{"formula": "YAl2P", "sg": "P6222", "case": "lattice fixed to that of LaAl2P", "xc": "DFT-PBE", "density of states N(E) averaged over approximately E_F ± 0.4 eV [states/eV per atom]": 0.584}
{"formula": "PbSi6C4Ge3", "sg": "R3m", "xc": "DFT (LDA)", "density of states N(E) averaged over approximately E_F ± 0.4 eV [states/eV per atom]": 0.238}
{"formula": "NbMoN2", "sg": "P3m1", "case": "lattice fixed to that of HfMoN2", "xc": "DFT-PBE", "density of states N(E) averaged over approximately E_F ± 0.4 eV [states/eV per atom]": 0.421}
{"formula": "pyrite-type PtSb2", "sg": "Pa-3", "xc": "DFT-PBEsol", "density of states N(E) averaged over approximately E_F ± 0.4 eV [states/eV per atom]": 0.176}
{"formula": "Pu2C3-type Lu2C3", "sg": "I-43d", "xc": "DFT-PBEsol", "density of states N(E) averaged over approximately E_F ± 0.4 eV [states/eV per atom]": 0.314}
{"formula": "Mn2FePtNi12", "sg": "Pmmm", "case": "under biaxial strain of +1% in the (010) plane", "xc": "DFT-PBEsol", "density of states N(E) averaged over approximately E_F ± 0.4 eV [states/eV per atom]": 1.134, "spin polarisation of the electronic states near the Fermi level [%]": -27.35, "maximum local spin moment [Bohr magnetons]": 3.249, "strain-induced change in total energy [meV/atom]": 1.636, "half-trace of the in-plane stress tensor (compression negative) [GPa]": 2.324}
{"formula": "AlB2As3", "sg": "P-3m1", "xc": "PBE+D3(BJ)", "density of states N(E) averaged over approximately E_F ± 0.4 eV [states/eV per atom]": 0.347}
{"formula": "IrPtSi2", "sg": "Pmm2", "case": "lattice fixed to that of IrNiSi2", "xc": "DFT-PBE", "density of states N(E) averaged over approximately E_F ± 0.4 eV [states/eV per atom]": 0.271}
{"formula": "Ti3Ta3Al2C4", "sg": "P-3m1", "case": "+4.5% shear deformation between [1-100] and [0001]", "xc": "DFT-PBEsol", "density of states N(E) averaged over approximately E_F ± 0.4 eV [states/eV per atom]": 0.313, "strain-induced change in total energy [meV/atom]": 12.72, "shear component of the stress tensor [GPa]": 7.054}
{"formula": "NbZr3O8", "sg": "I4/mmm", "xc": "DFT-r2SCAN", "remark": "doubtful", "density of states N(E) averaged over approximately E_F ± 0.4 eV [states/eV per atom]": 0.338}
{"formula": "Ta3Nb2VN6", "sg": "P-6", "case": "+1% uniaxial strain along [0001]", "xc": "RPBE", "density of states N(E) averaged over approximately E_F ± 0.4 eV [states/eV per atom]": 0.174}
{"formula": "MnFePt2", "sg": "Pmmm", "xc": "DFT-PBE", "density of states N(E) averaged over approximately E_F ± 0.4 eV [states/eV per atom]": 0.640, "maximum local spin moment [Bohr magnetons]": 3.575}
{"formula": "ordered Ta0.75Nb0.25N", "sg": "Pmm2", "xc": "SCAN", "density of states N(E) averaged over approximately E_F ± 0.4 eV [states/eV per atom]": 0.153}
{"formula": "ZrWO2", "sg": "P-6", "case": "at 8 GPa", "xc": "DFT-PBE", "density of states N(E) averaged over approximately E_F ± 0.4 eV [states/eV per atom]": 0.547}
{"formula": "Ag2AuSn", "sg": "P3m1", "case": "P = 8 GPa", "xc": "optB88-vdW", "density of states N(E) averaged over approximately E_F ± 0.4 eV [states/eV per atom]": 0.299}
{"formula": "HfCo6Si2Ge4", "sg": "P-6m2", "xc": "DFT-PBE", "density of states N(E) averaged over approximately E_F ± 0.4 eV [states/eV per atom]": 0.627}
{"formula": "MnVNP", "sg": "Cc", "case": "(001) plane strained biaxially by +1.6%, remaining dimensions unchanged", "xc": "DFT-PBEsol", "remark": "doubtful: the average over energy may be far from the value at the Fermi level itself, and can even change the other way", "density of states N(E) averaged over approximately E_F ± 0.4 eV [states/eV per atom]": 0.813}
{"formula": "FeCoO2", "sg": "P3m1", "case": "[0001] axis strained by +1.5%, remaining dimensions unchanged", "xc": "vdW-DF-C09", "density of states N(E) averaged over approximately E_F ± 0.4 eV [states/eV per atom]": 1.076, "spin polarisation of the electronic states near the Fermi level [%]": -70.94, "maximum local spin moment [Bohr magnetons]": 3.644}
{"formula": "ordered HfS0.75Se0.25Te", "sg": "P3m1", "xc": "rev-vdW-DF2", "density of states N(E) averaged over approximately E_F ± 0.4 eV [states/eV per atom]": 0.211}
{"formula": "B5AlSb6", "sg": "P3m1", "xc": "optB88-vdW", "density of states N(E) averaged over approximately E_F ± 0.4 eV [states/eV per atom]": 0.072}
{"formula": "ZrTi4Nb3N8", "sg": "R3m", "case": "P = 10 GPa", "xc": "DFT-PBEsol", "density of states N(E) averaged over approximately E_F ± 0.4 eV [states/eV per atom]": 0.390}
{"formula": "ordered Si2.5Ge0.5P4", "sg": "Pm", "xc": "DFT-r2SCAN", "density of states N(E) averaged over approximately E_F ± 0.4 eV [states/eV per atom]": 0.101}
{"formula": "NbRu2IrO8", "sg": "Imm2", "case": "P = 2.5 GPa", "xc": "r2SCAN+D3(BJ)-ATM", "density of states N(E) averaged over approximately E_F ± 0.4 eV [states/eV per atom]": 0.454}
{"formula": "Zr4Cr3N7", "sg": "C2/m", "case": "-3% uniaxial strain parallel to [100]", "xc": "DFT (LDA)", "density of states N(E) averaged over approximately E_F ± 0.4 eV [states/eV per atom]": 0.333, "spin polarisation of the electronic states near the Fermi level [%]": 0.64, "maximum local spin moment [Bohr magnetons]": 2.721}